Calculated properties

* hexagonal Ca2Zn6Sn3 (P-62m, #189): r2SCAN meta-GGA volume-normalized absorption cross section of a small nanosphere in water (400–700 nm) 7.9 μm²/μm³, volume-normalized absorption cross section of a small nanosphere in water (700–1350 nm) 3.8 μm²/μm³
* Na3Y2USe6 (C2/m): r2SCAN+rVV10 shifted to the HSE06 gap calculated absorption onset relative to the band gap 0.08 eV, lowest photon energy with direct absorption coefficient α_dir ≥ 10 μm⁻¹ 1.68 eV, direct-transition absorption coefficient α(589 nm) 3.3 per μm, η_max of an ideal 0.5 μm thick solar cell (direct transitions only) 28.9 %
* scheelite-type sodium technetate(VII): r2SCAN meta-GGA average volume of sodium atoms by Bader partitioning 8.8 Å^3, average volume of technetium atoms by Bader partitioning 9.9 Å^3, average volume of oxygen atoms by Bader partitioning 15.8 Å^3
* monoclinic Sc5S7 (C2/m, #12): r2SCAN meta-GGA average imaginary part of the interband relative permittivity (800–2500 nm) 4.4